Simulation summary

Formula; Symmetry; Method; Result; expt.
K₃Pu(BO₃)₂; C2/m; r2SCAN shifted to the HSE06 gap; "RI at 589 nm (18° from the c axis) 1.65; RI at 589 nm (vibration direction 11° from a) 1.70; n(589 nm) at 3° from the b axis 1.70"; -
Na₃AlBr₆; Cmc2₁; r2SCAN+rVV10 shifted to the HSE06 gap; "a-axis refractive index at 589 nm 1.72; real part of the refractive index for E ∥ b at 589 nm 1.72; refractive index along the c axis at 589 nm 1.73"; -
Cs₃Sb; P6₃/mmc; r2SCAN+rVV10 shifted to the HSE06 gap; "ordinary index no at 589 nm (E ⊥ c) 2.53; refractive index along the c axis at 589 nm 3.08"; Cs3Sb (phase not stated): refractive index 1.98 (at 405 nm), refractive index 3.61 (at 1064 nm)
Ti6O11(OH)2; C2/m; r2SCAN shifted to the HSE06 gap; "real part of the refractive index for E ∥ b at 589 nm 2.11; RI at 589 nm (vibration direction 19° from a) 2.12; RI at 589 nm (11° from the c axis) 2.21"; -
K₂SrCd₂Se₄; C2/m; r2SCAN+rVV10 shifted to the HSE06 gap; "real part of the refractive index for E ∥ b at 589 nm 2.38; n(589 nm) nearly ⊥ bc 2.39; RI at 589 nm (9° from the c axis) 2.41"; -
Gd₅O₄(SeO₃)₂Cl₃; C2/m; r2SCAN shifted to the HSE06 gap; "RI at 589 nm (26° from the c axis) 1.88; real part of the refractive index for E ∥ b at 589 nm 1.94; RI at 589 nm (vibration direction 27° from a) 1.98"; -
O3-KCrO₂; -; r2SCAN+U shifted to the HSE06 gap; "ordinary index no at 589 nm (E ⊥ c) 2.05; refractive index along the c axis at 589 nm 1.92"; -
quartz-type BPO₄; P3₁21; r2SCAN shifted to the HSE06 gap; "ordinary index no at 589 nm (E ⊥ c) 1.62; refractive index along the c axis at 589 nm 1.63"; refractive index 1.636 (quartz type, single crystal, at 589 nm, in the basal plane), refractive index 1.647 (quartz type, single crystal, at 589 nm, along c)
TmYO₂(CN₂); P3m1; r2SCAN shifted to the HSE06 gap; "ordinary index no at 589 nm (E ⊥ c) 1.85; refractive index along the c axis at 589 nm 2.21"; -
Ga₂NpF₆; P-3m1; r2SCAN+rVV10 shifted to the HSE06 gap; "ordinary index no at 589 nm (E ⊥ c) 2.21; refractive index along the c axis at 589 nm 2.16"; -
LiCuIn₂S₄; I-4; r2SCAN shifted to the HSE06 gap; "ordinary index no at 589 nm (E ⊥ c) 2.74; refractive index along the c axis at 589 nm 2.67"; -
KCl₅; Cm; r2SCAN+rVV10 shifted to the HSE06 gap; "real part of the refractive index for E ∥ b at 589 nm 1.53; RI at 589 nm (9° from the c axis) 1.91; n(589 nm) nearly ⊥ bc 2.24"; -
rutile-type SiO₂; -; r2SCAN shifted to the HSE06 gap; "ordinary index no at 589 nm (E ⊥ c) 1.75; refractive index along the c axis at 589 nm 1.80"; refractive index 1.799 (stishovite, at 589 nm, in the basal plane, synthetic), refractive index 1.826 (stishovite, at 589 nm, along c, synthetic)
RbZnTiCl₆; C2; r2SCAN+U+rVV10 shifted to the HSE06 gap; "RI at 589 nm (20° from the c axis) 1.75; RI at 589 nm (vibration direction 24° from a) 1.78; n(589 nm) at 14° from the b axis 1.78"; -
C₁₄H₁₀BrN₃; Cc; r2SCAN+rVV10 shifted to the HSE06 gap; "RI at 589 nm (39° from the c axis) 1.65; real part of the refractive index for E ∥ b at 589 nm 2.36; RI at 589 nm (vibration direction 40° from a) 2.68"; -
KFe₂Cl₆; P-1; r2SCAN+U+rVV10 shifted to the HSE06 gap; "RI at 589 nm (45° from the c axis) 1.87; n(589 nm) at 17° from the b axis 2.01; RI at 589 nm (vibration direction 43° from a) 2.07"; -